First-principles data

orthorhombic Hf0.5Zr0.5O2(100) on amorphous SiO2, O atom (bonded to 2 Hf at 2.09 to 2.10 Å and 1 Zr at 2.21 Å; 0.3 Å from the defect's centre; 5.5 Å into the orthorhombic Hf0.5Zr0.5O2 from the interface) at an O vacancy (charge +2; 5.7 Å into the orthorhombic Hf0.5Zr0.5O2 from the interface) in a stack by PBEsol ΔSCF on HSE06 geometries (remark: atoms' shifts narrowly missed their lab check; one small model of the interface; the alloy is an ordered stand-in; atoms move off their sites; the defect has rebonded away from its first site) → O 1s binding energy shift with respect to the same atom without the defect 0.99 eV, O 1s binding-energy shift excluding final-state screening, vs. the same atom with no defect 0.98 eV, O 1s chemical shift due to final-state effects, relative to the same atom in the defect-free system 0.01 eV
SiH3Br(ads) on Mo3Si(110) with Si termination by detailed balance with unit sticking on RPBE//rev-vdW-DF2 (remark: the same calculation in rev-vdW-DF2 missed its lab check on binding energies; some starts fell apart, so it may be short-lived) → log₁₀ of the desorption rate coefficient in s⁻¹ at 200 °C 7.5, log₁₀ of the desorption rate coefficient in s⁻¹ at 300 °C 9.1, log₁₀ of the desorption rate coefficient in s⁻¹ at 400 °C 10.2
Si(100)-(2×1), with one OH and one H on each dimer, and every OH on the same side of the row, O atom (in O3Ru; bonded to Ru, and to 2 Si of the surface; one of 2 alike) of reacted RuO4 (split into O2Ru (on Si) and 2 × O (on Si)), coverage 0.85 per nm² by HSE06 ΔSCF on r2SCAN+rVV10 geometries (remark: its lab check passed, but had no case like this; other products may be lower) → O 1s binding energy (referenced to the vacuum level of the adsorbate-free surface, calibrated to one measured line) 535.96 eV
clean (111) facet of Cu, reaction Ru(dmbd)(CO)3 → Ru(dmbd)(CO)2* + CO* (Ru(dmbd)(CO)3 = tricarbonyl(2,3-dimethylbutadiene)ruthenium) at a full inhibitor layer of butanethiol (bound by BuSH → C4H9S* + ½ H2; 6.1 per nm²), supercell area 1.48 nm², p_gas = 10 Pa by transition-state theory on optB88-vdW//r2SCAN+rVV10 (remark: not checked against measurements; a surface atom is drawn up, over an unknown barrier; from a constrained structure, not a true saddle; the final products' energy is unknown; with estimated vibrations) → log10 of the net turnover frequency in s⁻¹ at 150 °C, neglecting competing reactions -49.9, log10 of the net turnover frequency in s⁻¹ at 250 °C, neglecting competing reactions -41.1, log10 of the net turnover frequency in s⁻¹ at 350 °C, neglecting competing reactions -35.0